Q: What does MEAM (force field) give for hcp Co (P63/mmc)?
A: The total energy with respect to the body-centered cubic phase is -47.30 meV per atom.

Task: estimate the RPBE result for ω-Ta (remark: doubtful: it includes the strain energy of another functional's geometry).
Answer: total energy with respect to the body-centered cubic phase 224.1 meV per atom

Task: estimate the TPSS result for Fe (Fm-3m) (remark: doubtful: it includes the strain energy of another functional's geometry).
Answer: total energy with respect to the body-centered cubic phase 332.4 meV per atom